Computed values

## Ta<sub>3</sub>WB<sub>3</sub> (R3m), uniaxial ε_[0001] = +2.25%, ε<sub>⊥</sub> = 0
r²SCAN results
density of states within about 0.2 eV of the Fermi level: 0.385 states/eV per atom
energy relative to the unstrained cell: 7.953 meV/atom
uniaxial stress, positive in tension: 8.877 GPa

## Al<sub>6</sub>Pd<sub>5</sub>Ni (Immm)
GGA-PBEsol results
density of states within about 0.4 eV of the Fermi level: 0.340 states/eV per atom

## TaMoW2Co8 (P3m1)
vdW-DF-cx results
remark: doubtful: it includes the strain energy of another functional's geometry
formation energy: -0.11 eV per atom

## In<sub>2</sub>Al<sub>4</sub>As<sub>5</sub>P (P3m1)
B3LYP results
theoretical band gap: 1.96 eV